Computed values

TiWN2 (P3m1), +0.8% uniaxial strain along [1-100]
functional: DFT-PBEsol
density of states within about 0.2 eV of the Fermi energy: 0.608 states/eV per atom
energy relative to the unstrained structure: 0.316 meV per atom
σ_uniaxial (tensile > 0): 1.202 GPa